Simulation summary

formula, space group, method, average distance from the O site to its first coordination shell [Å]
monoclinic lithium metasilicate, Cc, r²SCAN, 1.645